First-principles data

* wurtzite GaN with Ca on 16.7% of the cation sites and Zr on 16.7% of the cation sites, (0001) film at -2% biaxial strain, one quasi-random Ga32Ca8Zr8N48 cell: r²SCAN+rVV10 average Born effective charge of Ga perpendicular to the c axis 2.70 e, average cc component of the Born effective charge tensor of Ga 2.81 e, average Born effective charge of Ca perpendicular to the c axis 2.23 e, average cc component of the Born effective charge tensor of Ca 2.29 e, average Born effective charge of Zr perpendicular to the c axis 3.86 e, average cc component of the Born effective charge tensor of Zr 4.03 e